Calculated properties

crystal; space group; case; method; adsorption energy of H by RPBE [eV]
Zn3OsHo4; Im-3m; (110) surface plane; RPBE; -0.91
Pd3Ca5Sb2; R-3m; (0001) surface plane; RPBE; -0.37